First-principles data

[HSE06 hybrid DFT] monoclinic Mg5In2Sn2 (001) (C2/m, #12), 12.4 Å thick film: computed electronic band gap = 0.0 eV